First-principles data

HSE06 hybrid DFT predicts that trigonal BiBaAtO$_{6}$ in P312, #149 has a calculated band gap of 2.9 eV.

HSE06 hybrid DFT gives monoclinic MnSrKBr$_{5}$ in C2/c, #15 a calculated band gap of 5.0 eV.

r2SCAN+U shifted to the HSE06 gap predicts that monoclinic MoLaRa$_{2}$O$_{6}$ in C2/m, #12 has a calculated E$_{onset}$ − E$_{g}$ of 1.82 eV, a direct absorption onset at α = 10 μm⁻¹ of 3.11 eV, a coefficient of direct absorption for 589 nm light of 0.25 per μm and an ideal PCE at 0.5 μm absorber thickness (direct transitions only) of 8.0 %.

r2SCAN meta-GGA predicts that monoclinic SnRh$_{2}$As in P2$_{1}$/m, #11 has a plasma energy ħω_p of 3.54 eV, a root mean square (RMS) electron velocity on the Fermi surface of 6.82 ×10⁵ m/s, a λ × ρ$_{0}$ of 27.4 ×10⁻¹⁶ Ω m², a ħω_p,min of 2.50 eV, a maximum Drude plasma frequency of 4.74 eV and a figure of merit ρλ along the optimal transport axis of 15.5 ×10⁻¹⁶ Ω m².